First-principles data

[the Bethe-Salpeter equation (on r²SCAN's bands)] alpha-SnPbF4: lowest singlet exciton binding energy from the Bethe–Salpeter equation = 0.658 eV, energy offset ΔE of the lowest optically bright exciton from the lowest singlet state = 0.000 meV, total oscillator strength of the lowest bright exciton = 6.81 per nm³, lowest bright exciton oscillator strength for optimally polarised light = 10.2 per nm³, E(S1) − E(T1) = 555.2 meV
[r2SCAN meta-GGA] Ti4LiSi4 (No. 71): theoretical energy band gap = 0.00 eV
[DFT (PBEsol)] Ta3B2 (No. 127): isochoric thermal pressure coefficient γV at 300 K calculated with PBEsol = 4.06 MPa/K, PBEsol magnitude of the mean linear thermal expansivity at T = 300 K = 5.0 ppm/°C
[r²SCAN+rVV10 with independent particles and HSE06's gap] ZnMg2BN3 (No. 194): independent-particle electronic dielectric constant = 4.12, spread in the absorption edge across light polarizations = 2.64 eV, maximum theoretical power conversion efficiency (PCE) of a solar absorber layer 500 nm thick = 19.4 %, α at λ = 589 nm = 0.35 per μm